DFT results

When InSb2AlP3As in Amm2 is calculated with HLE17, the DOS near EF (about ±0.4 eV) is 0.410 states/eV per atom.
When NiSiP2 in C2 is calculated with LAK, the DOS near EF (about ±0.4 eV) is 0.398 states/eV per atom.
When Y3PSe2 in C2/m is calculated with HSE06, the DOS near EF (about ±0.4 eV) is 0.352 states/eV per atom.
We ran vdW-DF3-opt2 on Ga4In2N2Sb3As in P1 and found that its DOS near EF (about ±0.4 eV) is 0.084 states/eV per atom.
When Cd5Sn3Se8 in R-3m is calculated with r2SCAN+rVV10, the DOS near EF (about ±0.4 eV) is 0.136 states/eV per atom.
When Ti3GaN in Pm-3m is calculated with r2SCAN, the DOS near EF (about ±0.4 eV) is 1.040 states/eV per atom and the largest normal-mode wavenumber at the simulation cell's Brillouin-zone center is 649.9 cm^-1.
When Co2PdNi3As3 in Amm2 is calculated with HSE12s, the DOS near EF (about ±0.4 eV) is 0.245 states/eV per atom.
We ran PBEsol on Ag2PdPt5 in Amm2 and found that its DOS near EF (about ±0.4 eV) is 1.089 states/eV per atom, its Hill shear modulus is 63.75 GPa, its Young's modulus (Voigt–Reuss–Hill average) is 174.7 GPa, its largest normal-mode wavenumber at the simulation cell's Brillouin-zone center is 210.6 cm^-1, its mixing enthalpy with respect to Amm2 Ag3Pt5 and Amm2 Pd3Pt5 is -8.349 meV per atom and its isotropic Poisson ratio (VRH) is 0.370.
When Ta2FeZn3 in R-3m is calculated with PBEsol (remark: not the ground state), the DOS near EF (about ±0.4 eV) is 0.884 states/eV per atom, the Hill shear modulus is 97.56 GPa, the Young's modulus (Voigt–Reuss–Hill average) is 246.7 GPa, the elastic modulus C11 is 294.0 GPa, the elastic modulus C12 is 108.4 GPa and the elastic modulus C13 is 115.6 GPa.
We ran HSE06 on Ba2Au in P-3m1 and found that its DOS near EF (about ±0.4 eV) is 0.746 states/eV per atom.
We ran r2SCAN on Fe2CoIr6 in P-31m and found that its DOS near EF (about ±0.4 eV) is 0.881 states/eV per atom, its spin polarization P close to the Fermi level is -2.83 %, its largest normal-mode wavenumber at the simulation cell's Brillouin-zone center is 288.4 cm^-1, its maximum site-projected spin moment is 3.123 μ_B and its mixing enthalpy with respect to P-3m1 FeIr2 and P-3m1 CoIr2 is -19.33 meV per atom.
We ran HISS on LaGe in P2_1/m and found that its DOS near EF (about ±0.4 eV) is 0.586 states/eV per atom.
We ran HSE12s on CoNiAs in P-62m (remark: doubtful: the run may have ended in a false, metastable or unconverged electronic or spin state) and found that its DOS near EF (about ±0.4 eV) is 0.261 states/eV per atom.
We ran r2SCAN+SOC on Sr4IrAu in P4/mmm and found that its DOS near EF (about ±0.4 eV) is 0.341 states/eV per atom.
We ran HSE12 on LaRuCo2 in C2/m and found that its DOS near EF (about ±0.4 eV) is 0.380 states/eV per atom, its spin polarization P close to the Fermi level is -14.14 % and its maximum site-projected spin moment is 2.030 μ_B.
We ran optB88-vdW on ZrTiTa2Si2 in P4mm and found that its DOS near EF (about ±0.4 eV) is 0.519 states/eV per atom.
When GaAl5N5As in Cm is calculated with r2SCAN, the DOS near EF (about ±0.4 eV) is 0.039 states/eV per atom.
When Cu2ZnGeSe2STe in P1 is calculated with WC, the DOS near EF (about ±0.4 eV) is 0.130 states/eV per atom.
When TiSnPt3Se10 in P3m1 (at 1.5 GPa) is calculated with LDA, the DOS near EF (about ±0.4 eV) is 0.303 states/eV per atom.
We ran r2SCAN-L on Y6BiO12 in R-3 (-0.8% uniaxial strain along [0001]) and found that its DOS near EF (about ±0.4 eV) is 0.605 states/eV per atom.
When Sc2MnNiAu8 in I4/mmm is calculated with HSE06, the DOS near EF (about ±0.4 eV) is 0.341 states/eV per atom, the spin polarization P close to the Fermi level is -11.90 % and the maximum site-projected spin moment is 4.481 μ_B.
When ZrTi3Mo6Cr2 in R3m (at the lattice parameters of Hf3ZrMo6Cr2) is calculated with AM05, the DOS near EF (about ±0.4 eV) is 0.762 states/eV per atom.
We ran WC on Sn7Ge4Si in P3m1 (+2.4% biaxial strain in the (0001) plane) and found that its DOS near EF (about ±0.4 eV) is 0.129 states/eV per atom.
When Mg2YSi2 in P4/mmm is calculated with AM05, the DOS near EF (about ±0.4 eV) is 0.328 states/eV per atom.
We ran rSCAN on Ca2RhAgN in P4/mmm and found that its DOS near EF (about ±0.4 eV) is 0.364 states/eV per atom.
When Ca4Sn6AlZn in P1 is calculated with optB88-vdW, the DOS near EF (about ±0.4 eV) is 0.476 states/eV per atom.
We ran HISS on ZrPdGa in Cm and found that its DOS near EF (about ±0.4 eV) is 0.429 states/eV per atom.
When Ta3VGa4 in Cm is calculated with PBEsol, the DOS near EF (about ±0.4 eV) is 0.419 states/eV per atom and the largest normal-mode wavenumber at the simulation cell's Brillouin-zone center is 297.6 cm^-1.
We ran LDA on Ru4Cu3NiP4 in P-43m (remark: doubtful) and found that its DOS near EF (about ±0.4 eV) is 0.416 states/eV per atom.
When BaCaN4 in C2 is calculated with PBEsol, the DOS near EF (about ±0.4 eV) is 0.462 states/eV per atom.
We ran TM on LiCu2BiS4 in I-42m and found that its DOS near EF (about ±0.4 eV) is 0.534 states/eV per atom.
We ran optB86b-vdW on LuScIn2 in P4/mmm and found that its DOS near EF (about ±0.4 eV) is 0.826 states/eV per atom.